HSE06 hybrid DFT predicts that HfTi2SiO8 in Pmmn (on the lattice of HfSn2SiO8) has a photon energy at which the absorption coefficient reaches 10 μm⁻¹ of 4.021 eV, a reflectance at 589 nm of 15.70 %, a refractive index at a wavelength of 589 nm of 2.312, a 589 nm extinction coefficient of 0.000, a refractive index at a wavelength of 193 nm of 2.179 and a 193 nm extinction coefficient of 0.894. GAM gives MgPbP₂ in I4̄2d (+0.8% uniaxial strain along [001]) a photon energy at which the absorption coefficient reaches 10 μm⁻¹ of 1.445 eV, a reflectance at 589 nm of 34.92 %, a refractive index at a wavelength of 589 nm of 3.163, a 589 nm extinction coefficient of 1.452, a refractive index at a wavelength of 193 nm of 1.540 and a 193 nm extinction coefficient of 2.159. r2SCAN+D3(BJ) predicts that InBiSb₂S₃Te₃ in Cm (Cm order with 67% unlike pairs) has a photon energy at which the absorption coefficient reaches 10 μm⁻¹ of 1.007 eV, a reflectance at 589 nm of 52.19 %, a refractive index at a wavelength of 589 nm of 4.665, a 589 nm extinction coefficient of 2.634, a refractive index at a wavelength of 193 nm of 1.214 and a 193 nm extinction coefficient of 1.614. HSE06 hybrid DFT predicts that Sr4Hf4O11 in Amm2 has a photon energy at which the absorption coefficient reaches 10 μm⁻¹ of 2.079 eV, a reflectance at 589 nm of 19.23 %, a refractive index at a wavelength of 589 nm of 2.433, a 589 nm extinction coefficient of 0.513, a refractive index at a wavelength of 193 nm of 2.565 and a 193 nm extinction coefficient of 0.651. GW (G₀W₀@r2SCAN) gives FeO₄ in C2/c (at 1.5 GPa) a photon energy at which the absorption coefficient reaches 10 μm⁻¹ of 2.890 eV, a reflectance at 589 nm of 25.93 %, a refractive index at a wavelength of 589 nm of 3.075, a 589 nm extinction coefficient of 0.000, a refractive index at a wavelength of 193 nm of 1.843 and a 193 nm extinction coefficient of 1.565. r2SCANh predicts that CN₆O in Pnma (at 3 GPa) has a photon energy at which the absorption coefficient reaches 10 μm⁻¹ of 4.588 eV, a reflectance at 589 nm of 11.30 %, a refractive index at a wavelength of 589 nm of 2.013, a 589 nm extinction coefficient of 0.000, a refractive index at a wavelength of 193 nm of 1.672 and a 193 nm extinction coefficient of 0.408. DD-r2SCANH gives LiBSe₂ in I4̄2d (-0.5% uniaxial strain along [001]) a photon energy at which the absorption coefficient reaches 10 μm⁻¹ of 5.029 eV, a reflectance at 589 nm of 17.48 %, a refractive index at a wavelength of 589 nm of 2.437, a 589 nm extinction coefficient of 0.000, a refractive index at a wavelength of 193 nm of 3.121 and a 193 nm extinction coefficient of 1.585. DFT (PBEsol) predicts that ordered Hg₀.₅Zn₀.₅Te in P3m1 (remark: doubtful: so small a gap may close between the k-points) has a photon energy at which the absorption coefficient reaches 10 μm⁻¹ of 1.891 eV. PBE0 gives Sr2MgMoO6 in P-1 a photon energy at which the absorption coefficient reaches 10 μm⁻¹ of 4.845 eV, a reflectance at 589 nm of 12.83 %, a refractive index at a wavelength of 589 nm of 2.116, a 589 nm extinction coefficient of 0.000, a refractive index at a wavelength of 193 nm of 1.683 and a 193 nm extinction coefficient of 0.916. r2SCAN meta-GGA predicts that TiGeO₄ in I4̄ (on the lattice of SiGeO4) has a photon energy at which the absorption coefficient reaches 10 μm⁻¹ of 5.255 eV, a reflectance at 589 nm of 9.037 %, a refractive index at a wavelength of 589 nm of 1.860, a 589 nm extinction coefficient of 0.000, a refractive index at a wavelength of 193 nm of 2.477 and a 193 nm extinction coefficient of 0.547. ωB97X predicts that HSbS₂ in C2/m has a photon energy at which the absorption coefficient reaches 10 μm⁻¹ of 6.788 eV, a reflectance at 589 nm of 14.44 %, a refractive index at a wavelength of 589 nm of 2.225, a 589 nm extinction coefficient of 0.000, a refractive index at a wavelength of 193 nm of 2.899 and a 193 nm extinction coefficient of 0.000. HSE06 hybrid DFT gives Cs2CAs2 in I4/mmm a photon energy at which the absorption coefficient reaches 10 μm⁻¹ of 2.314 eV, a reflectance at 589 nm of 20.52 %, a refractive index at a wavelength of 589 nm of 2.656, a 589 nm extinction coefficient of 0.013, a refractive index at a wavelength of 193 nm of 1.331 and a 193 nm extinction coefficient of 0.935. HSE06 hybrid DFT gives Pb₄CdTe₅ in I4/mmm a photon energy at which the absorption coefficient reaches 10 μm⁻¹ of 1.608 eV, a reflectance at 589 nm of 62.20 %, a refractive index at a wavelength of 589 nm of 6.249, a 589 nm extinction coefficient of 3.685, a refractive index at a wavelength of 193 nm of 1.252 and a 193 nm extinction coefficient of 1.366. HSEsol gives Rb₂Ag₂ZrSe₄ in C222 a photon energy at which the absorption coefficient reaches 10 μm⁻¹ of 3.392 eV, a reflectance at 589 nm of 17.15 %, a refractive index at a wavelength of 589 nm of 2.414, a 589 nm extinction coefficient of 0.000, a refractive index at a wavelength of 193 nm of 1.840 and a 193 nm extinction coefficient of 1.165. HISS predicts that LaBi₂O₄Cl in P4/mmm has a photon energy at which the absorption coefficient reaches 10 μm⁻¹ of 4.534 eV, a reflectance at 589 nm of 14.40 %, a refractive index at a wavelength of 589 nm of 2.223, a 589 nm extinction coefficient of 0.000, a refractive index at a wavelength of 193 nm of 2.936 and a 193 nm extinction coefficient of 1.040. HSE06 hybrid DFT predicts that Pb₂ZnGe₂O₇ in P4̄2₁m (at 9 GPa) has a photon energy at which the absorption coefficient reaches 10 μm⁻¹ of 4.855 eV, a reflectance at 589 nm of 11.83 %, a refractive index at a wavelength of 589 nm of 2.049, a 589 nm extinction coefficient of 0.000, a refractive index at a wavelength of 193 nm of 2.378 and a 193 nm extinction coefficient of 0.677. HSE06+D3(BJ) predicts that ruthenium tetroxide in C2/c (+1.5% uniaxial strain along [100], other dimensions held) has a photon energy at which the absorption coefficient reaches 10 μm⁻¹ of 3.694 eV, a reflectance at 589 nm of 17.91 %, a refractive index at a wavelength of 589 nm of 2.467, a 589 nm extinction coefficient of 0.000, a refractive index at a wavelength of 193 nm of 2.823 and a 193 nm extinction coefficient of 1.320. r2SCAN meta-GGA gives Cs₂AuRhF₆ in Fm3̄m a photon energy at which the absorption coefficient reaches 10 μm⁻¹ of 1.965 eV, a reflectance at 589 nm of 24.33 %, a refractive index at a wavelength of 589 nm of 2.608, a 589 nm extinction coefficient of 0.876, a refractive index at a wavelength of 193 nm of 1.746 and a 193 nm extinction coefficient of 0.601. HSE06 hybrid DFT predicts that Hg3Zn2S5 in I-4m2 (on the lattice of Cd3Zn2S5) has a photon energy at which the absorption coefficient reaches 10 μm⁻¹ of 2.747 eV, a reflectance at 589 nm of 22.80 %, a refractive index at a wavelength of 589 nm of 2.775, a 589 nm extinction coefficient of 0.357, a refractive index at a wavelength of 193 nm of 2.736 and a 193 nm extinction coefficient of 1.041. HSE06 hybrid DFT gives Sr3MoO6 in C2/m (at 20 GPa) a photon energy at which the absorption coefficient reaches 10 μm⁻¹ of 4.462 eV, a reflectance at 589 nm of 12.87 %, a refractive index at a wavelength of 589 nm of 2.119, a 589 nm extinction coefficient of 0.000, a refractive index at a wavelength of 193 nm of 1.542 and a 193 nm extinction coefficient of 1.092. HSE06 hybrid DFT gives BaCdNH in P6₃mc a photon energy at which the absorption coefficient reaches 10 μm⁻¹ of 3.248 eV, a reflectance at 589 nm of 22.16 %, a refractive index at a wavelength of 589 nm of 2.779, a 589 nm extinction coefficient of 0.017, a refractive index at a wavelength of 193 nm of 1.801 and a 193 nm extinction coefficient of 1.347. Hartree-Fock predicts that Cu2CdGeS4 in Pmn21 (at 12 GPa) has a photon energy at which the absorption coefficient reaches 10 μm⁻¹ of 9.551 eV, a reflectance at 589 nm of 10.72 %, a refractive index at a wavelength of 589 nm of 1.973, a 589 nm extinction coefficient of 0.000, a refractive index at a wavelength of 193 nm of 2.141 and a 193 nm extinction coefficient of 0.000. HSE06 hybrid DFT predicts that BeMnS₂ in I4̄2d has a photon energy at which the absorption coefficient reaches 10 μm⁻¹ of 4.320 eV, a reflectance at 589 nm of 16.02 %, a refractive index at a wavelength of 589 nm of 2.335, a 589 nm extinction coefficient of 0.000, a refractive index at a wavelength of 193 nm of 2.814 and a 193 nm extinction coefficient of 0.698. In the lab, unstrained SiC (6H, P63mc) shows a refractive index of 2.6 (visible range). B3PW91 predicts that 6H-silicon carbide (+1.5% shear strain between [1-100] and [11-20]) has a photon energy at which the absorption coefficient reaches 10 μm⁻¹ of 5.885 eV, a reflectance at 589 nm of 18.27 %, a refractive index at a wavelength of 589 nm of 2.493, a 589 nm extinction coefficient of 0.000, a refractive index at a wavelength of 193 nm of 3.500 and a 193 nm extinction coefficient of 0.285. HSE06 hybrid DFT predicts that K₂NaYCl₆ in R3̄ (+1.5% biaxial strain in the (0001) plane) has a photon energy at which the absorption coefficient reaches 10 μm⁻¹ of 6.906 eV, a reflectance at 589 nm of 5.541 %, a refractive index at a wavelength of 589 nm of 1.616, a 589 nm extinction coefficient of 0.000, a refractive index at a wavelength of 193 nm of 2.004 and a 193 nm extinction coefficient of 0.000. TASK predicts that CuPt-ordered InGaAs2 in R3m has a photon energy at which the absorption coefficient reaches 10 μm⁻¹ of 2.254 eV, a reflectance at 589 nm of 32.11 %, a refractive index at a wavelength of 589 nm of 3.581, a 589 nm extinction coefficient of 0.336, a refractive index at a wavelength of 193 nm of 1.731 and a 193 nm extinction coefficient of 2.271. In experiments on unstrained SrO (Fm-3m), the refractive index is 1.87 (average index). DD-r2SCANH gives strontium oxide in P6₃/mmc (+1% biaxial strain in the (11-20) plane) a photon energy at which the absorption coefficient reaches 10 μm⁻¹ of 5.882 eV, a reflectance at 589 nm of 8.431 %, a refractive index at a wavelength of 589 nm of 1.818, a 589 nm extinction coefficient of 0.000, a refractive index at a wavelength of 193 nm of 2.191 and a 193 nm extinction coefficient of 0.258. HSE06 hybrid DFT predicts that Pb₂HfTiO₆ in P4/mmm has a photon energy at which the absorption coefficient reaches 10 μm⁻¹ of 4.168 eV, a reflectance at 589 nm of 18.99 %, a refractive index at a wavelength of 589 nm of 2.545, a 589 nm extinction coefficient of 0.000, a refractive index at a wavelength of 193 nm of 2.363 and a 193 nm extinction coefficient of 1.792. DFT (PBEsol) predicts that ordered W₀.₇₅Mo₀.₂₅O₃ in I4mm has a photon energy at which the absorption coefficient reaches 10 μm⁻¹ of 1.890 eV and a refractive index at a wavelength of 193 nm of 1.506. r2SCAN meta-GGA predicts that barium hexafluorozirconate in Fm3̄m has a photon energy at which the absorption coefficient reaches 10 μm⁻¹ of 8.085 eV, a reflectance at 589 nm of 2.584 %, a refractive index at a wavelength of 589 nm of 1.383, a 589 nm extinction coefficient of 0.000, a refractive index at a wavelength of 193 nm of 1.525 and a 193 nm extinction coefficient of 0.000. optB88-vdW gives SnTiO₃ in R3̄c a photon energy at which the absorption coefficient reaches 10 μm⁻¹ of 2.219 eV, a reflectance at 589 nm of 34.74 %, a refractive index at a wavelength of 589 nm of 3.848, a 589 nm extinction coefficient of 0.290, a refractive index at a wavelength of 193 nm of 1.573 and a 193 nm extinction coefficient of 2.238. evGW0@r2SCAN gives SbN9 in R-3 (at 1 GPa) a photon energy at which the absorption coefficient reaches 10 μm⁻¹ of 5.715 eV, a reflectance at 589 nm of 11.94 %, a refractive index at a wavelength of 589 nm of 2.056, a 589 nm extinction coefficient of 0.000, a refractive index at a wavelength of 193 nm of 3.639 and a 193 nm extinction coefficient of 1.198.